compound & symmetry & functional & lowest optical phonon at the zone centre (negative if imaginary) [cm⁻¹] \\
\hline
Lu$_{2}$CH$_{2}$ & I-4m2, No. 119 & PET-OMAD-S (machine-learned potential) & 101.7 \\
Ga$_{3}$As$_{2}$Sb & P3m1, No. 156 & SevenNet-l3i5 (machine-learned potential) & 47.83 \\